Q: What does DFT-r2SCAN give for a neutral missing cadmium atom (VCd) (site 1 of 3) in Cd5ZnSe5Te (P3) (36-atom supercell)?
A: The average outward displacement of the defect's nearest neighbors is -0.230 Å and the maximum change in position of a host atom is 0.336 Å.

Q: What does DFT-r2SCAN give for neutral antisite manganese on the strontium sublattice (MnSr) in SrCaMnO4 (I4mm) (28-atom supercell)?
A: The average outward displacement of the defect's nearest neighbors is -0.066 Å and the maximum change in position of a host atom is 0.247 Å.

Task: estimate the DFT-r2SCAN result for a neutral Zn-on-Ga antisite in Sc3Zn2Ga (P-3m1) (36-atom cell).
Answer: average outward displacement of the defect's nearest neighbors -0.006 Å and maximum change in position of a host atom 0.029 Å

Q: What does r2SCAN+rVV10 give for neutral antisite antimony on the germanium sublattice (SbGe) (site 1 of 2) in Ge2Sb4SeTe7 (Pm) (28-atom supercell)?
A: The average outward displacement of the defect's nearest neighbors is 0.087 Å and the maximum change in position of a host atom is 0.273 Å.

Task: estimate the DFT-r2SCAN result for a neutral Sc-on-Si antisite (next to 6 Sc and 3 Zr) in ScZrSi (P-62m) (27-atom cell).
Answer: average outward displacement of the defect's nearest neighbors 0.082 Å and maximum change in position of a host atom 0.176 Å

Q: What does DFT-r2SCAN give for a neutral missing germanium atom (VGe) in ordered Ge0.125Si0.875 (P-4m2) (64-atom supercell)?
A: The average outward displacement of the defect's nearest neighbors is -0.296 Å and the maximum change in position of a host atom is 0.390 Å.

Task: estimate the DFT-r2SCAN result for a neutral missing gold atom (VAu) (site 2 of 3) in Au5In (P2/m) (36-atom supercell).
Answer: average outward displacement of the defect's nearest neighbors -0.067 Å and maximum change in position of a host atom 0.106 Å

Q: What does DFT-r2SCAN give for a neutral missing hafnium atom (VHf) (8-fold site) in Hf5Pt3 (P63/mcm) (32-atom supercell)?
A: The average outward displacement of the defect's nearest neighbors is -0.097 Å and the maximum change in position of a host atom is 0.377 Å.

Q: What does DFT-r2SCAN give for neutral antisite magnesium on the yttrium sublattice (MgY) in D019 Mg3Y (P63/mmc) (24-atom supercell)?
A: The average outward displacement of the defect's nearest neighbors is -0.044 Å and the maximum change in position of a host atom is 0.254 Å.

Q: What does DFT-r2SCAN give for a neutral missing oxygen atom (VO) (2-fold site) in RbNaTa2O6 (P4/mmm) (30-atom supercell)?
A: The average outward displacement of the defect's nearest neighbors is 0.034 Å and the maximum change in position of a host atom is 0.093 Å.

Task: estimate the DFT-r2SCAN result for a neutral Hf-on-Ni antisite in HfPtNi4 (F-43m) (24-atom cell).
Answer: average outward displacement of the defect's nearest neighbors 0.047 Å and maximum change in position of a host atom 0.158 Å

Q: What does DFT-r2SCAN give for a neutral missing manganese atom (VMn) (site 3 of 4) in Nb3WMn8 (P3m1) (36-atom supercell)?
A: The average outward displacement of the defect's nearest neighbors is -0.074 Å and the maximum change in position of a host atom is 0.088 Å.